Simulation summary

(001) RuAl2 surface (I4/mmm, No. 139), 16.8 Å film | AM05 (remark: doubtful: it includes the strain energy of another functional's geometry) | E_surf 1.94 J m⁻²
(001) NaPoSe2 surface (I41/amd, No. 141), 11.9 Å film | PET-MAD-S 1.6 (machine-learned potential) | E_surf 0.34 J m⁻²
(001) Ir2Si surface (Pnma, No. 62), 11.5 Å film | HSE (remark: doubtful: it includes the strain energy of another functional's geometry) | E_surf 2.35 J m⁻²
(101) MgY8S4 surface (I4/m, No. 87), 3.7 Å film | HSE (remark: doubtful: it includes the strain energy of another functional's geometry) | E_surf 1.21 J m⁻²